DFT results

Within DFT-HSE06, trigonal SiSeO (P31) is found to have a calculated band gap Eg of 3.7 eV.
Within HSEsol, InGa3P4 (P3m1) (-3% biaxial strain in the (10-10) plane) is found to have a calculated band gap Eg of 1.3 eV.
Within rev-vdW-DF2, Cr2P (Pnma) is found to have a calculated band gap Eg of 0.0 eV.
Within DFT-HSE06, hexagonal Sc3Pd2In4 (P-6) is found to have a calculated band gap Eg of 0.0 eV.
tetragonal Hf2Pt2GaBi (P-4m2) was studied in SCAN, where its calculated band gap Eg equals 0.8 eV.
Within DFT-HSE06, rhombohedral Sc4Co2NiZn (R-3m) (under uniaxial strain of +3% in the [1-100] direction) is found to have a calculated band gap Eg of 0.0 eV.
Within HSE12, monoclinic NbWMoSe6 (Cm) ((010) biaxial strain, ε∥ = -3%, ε⊥ = 0) is found to have a calculated band gap Eg of 0.0 eV.
Within DFT-HSE06, Cd2Hg2SeTe3 (Amm2) is found to have a calculated band gap Eg of 0.4 eV.
orthorhombic Ti3Pt3Ge2Si (Imm2) ((001) biaxial strain, ε = -0.8%) was studied in SCAN, where its calculated band gap Eg equals 1.1 eV.
D022 NbAl3 (+2.25% shear deformation between [100] and [001]) was studied in DFT-PBEsol, where its calculated band gap Eg equals 0.0 eV. When unstrained NbAl3 (phase not stated) is measured, the band gap is 0 eV (metallic, no gap).
Within DFT-PBEsol, orthorhombic MnFe6Pt (Pmm2) (at the lattice parameters of MnFe6Ni) is found to have a calculated band gap Eg of 0.0 eV.
cubic Ca2ZnSi (Fm-3m) was studied in DFT-r2SCAN, where its calculated band gap Eg equals 0.0 eV.